Simulation summary

Q: What does r2SCAN ΔSCF on r2SCAN+rVV10 geometries give for a surface W atom (bonded to 10 W, and to W of the adsorbate; level with the adsorbate-free surface's top heavy atom) beside the adsorbed product of the step WF5* → WF4* + F* (earlier: WF6 dissociates at its bond to F) on adsorbate-free W(110) (at a coverage of 0.88/nm²) (remark: its lab check passed, but had no case like this; the product may have lower forms)?
A: The BE(W 4f7/2) relative to the Fermi edge with single-line experimental calibration is 31.05 eV, the W 4f7/2 BE shift from the substrate signal is -0.34 eV, the initial-state contribution to the W 4f7/2 core-level shift relative to the substrate peak is -0.34 eV and the final-state term of ΔEB(W 4f7/2) relative to the substrate peak is 0.00 eV.